Formula & Space group & Case & Theory & Result & measured \\
\hline
RbAuS & Pmma & - & DFT-r2SCAN & density ρ 5.70 g cm⁻³; formation energy with respect to competing phases 35 meV per atom; cohesive energy Ec 3.22 eV/atom & - \\
brannerite-type MgV2O6 & - & - & DFT-r2SCAN & density ρ 3.65 g cm⁻³; formation energy with respect to competing phases 13 meV per atom; cohesive energy Ec 5.78 eV/atom & - \\
YAgSn2Se4 & Cmmm & - & r²SCAN+rVV10 & density ρ 6.15 g cm⁻³; cohesive energy Ec 4.06 eV/atom; DOS(EF) 0.002 per eV per atom & - \\
Na2Gd2HgO5 & P2_1/m & - & DFT-r2SCAN & density ρ 7.08 g cm⁻³; formation energy with respect to competing phases 19 meV per atom; cohesive energy Ec 4.93 eV/atom & - \\
Cs2HfSe3 & Cmcm & non-spin-polarized & DFT-PBE & density ρ 4.89 g cm⁻³; cohesive energy Ec 4.01 eV/atom & - \\
Fe(SO4)F & C2/c & - & DFT-PBE & density ρ 3.22 g cm⁻³; cohesive energy Ec 4.53 eV/atom & - \\
RbKSrWO5 & Ama2 & - & DFT-r2SCAN & density ρ 4.83 g cm⁻³; formation energy with respect to competing phases 65 meV per atom; cohesive energy Ec 5.28 eV/atom & - \\
ordered CsI0.8Br0.2 & Amm2 & - & r²SCAN+rVV10 & density ρ 4.46 g cm⁻³; cohesive energy Ec 2.95 eV/atom & - \\
GdHS & P6_3/mmc & - & DFT-r2SCAN & density ρ 6.72 g cm⁻³; cohesive energy Ec 4.85 eV/atom & - \\
Fe(OH)Cl & Cc & - & r²SCAN+U & density ρ 3.38 g cm⁻³; formation energy with respect to competing phases 53 meV per atom & - \\
CsBi2CuS4 & C2/m & - & r²SCAN+rVV10 & density ρ 5.85 g cm⁻³; cohesive energy Ec 3.40 eV/atom & - \\
orthorhombic RuTe2 & - & - & r²SCAN+rVV10 & density ρ 8.62 g cm⁻³; formation energy with respect to competing phases -413 meV per atom; cohesive energy Ec 4.31 eV/atom & RuTe2 (pyrite, Pa-3): density 9.066 g/cm³ \\
Fe2Se3 & Cc & - & DFT-r2SCAN & density ρ 4.69 g cm⁻³; cohesive energy Ec 3.69 eV/atom & - \\
CsZn4Sb3 & P4/mmm & - & r²SCAN+rVV10 & density ρ 5.79 g cm⁻³; formation energy with respect to competing phases 8 meV per atom; cohesive energy Ec 2.21 eV/atom; DOS(EF) 0.13 per eV per atom & - \\
PtTeCl & P2_1/c & - & r²SCAN+D4 & density ρ 7.89 g cm⁻³; formation energy with respect to competing phases 241 meV per atom & - \\
Ba2CoTaSe6 & P-3m1 & - & DFT-r2SCAN & density ρ 6.40 g cm⁻³; formation energy with respect to competing phases 24 meV per atom; cohesive energy Ec 4.53 eV/atom & - \\
Lu5Ni2Sb & I4/mcm & - & DFT-r2SCAN & density ρ 10.34 g cm⁻³; cohesive energy Ec 4.75 eV/atom; DOS(EF) 0.75 per eV per atom & - \\
NiMnF4 & I4_1md & - & DFT-r2SCAN & density ρ 4.38 g cm⁻³; formation energy with respect to competing phases 5 meV per atom; cohesive energy Ec 4.47 eV/atom & - \\
RbSbSe2 & C2/c & - & DFT-PBE & density ρ 3.90 g cm⁻³; formation energy with respect to competing phases -24 meV per atom; cohesive energy Ec 2.89 eV/atom & - \\
CrMnSb2 & Pmma & - & DFT-PBE & density ρ 7.20 g cm⁻³; formation energy with respect to competing phases 58 meV per atom; cohesive energy Ec 3.30 eV/atom; DOS(EF) 0.47 per eV per atom & - \\
ordered ZrSe1.5S0.5 & P-3m1 & - & r²SCAN+rVV10 & density ρ 5.00 g cm⁻³; formation energy with respect to competing phases 3 meV per atom; cohesive energy Ec 5.48 eV/atom & - \\
Y2NiPt & Pmc21 & - & DFT-r2SCAN & density ρ 8.46 g cm⁻³; formation energy with respect to competing phases -6 meV per atom; cohesive energy Ec 5.51 eV/atom; DOS(EF) 0.67 per eV per atom & - \\
thortveitite-type Cu2As2O7 & - & - & DFT-PBEsol & density ρ 4.70 g cm⁻³ & Cu2As2O7 (monoclinic): density 4.67 g/cm³ \\
Dy5Rh6Sn18 & F-43m & - & DFT-r2SCAN & density ρ 8.78 g cm⁻³; formation energy with respect to competing phases 58 meV per atom; DOS(EF) 0.19 per eV per atom & - \\